Computed values

## monoclinic hafnium oxide, pair made of a Zr dopant on a Hf site and a Ti dopant on a Hf site, charge -1, spin 1/2, about C1 symmetry, nucleus: Ti with 7 O at 2.03 to 2.32 Å, part of the defect and with the most spin
PBEsol on HSE06 geometries results
remark: not checked against measurements
CQ(⁴⁷Ti): 56.0 MHz

## gas-phase ligand exchange Ni(CH2CHCH2)Cp + In(CH3)3 → Ni(CH3)Cp + In(CH2CHCH2)(CH3)2
PBE0-D3(BJ)//ωB97X-D3(BJ) results
remark: not checked against measurements
heat of reaction ΔH at 298 K: 101.2 kJ mol⁻¹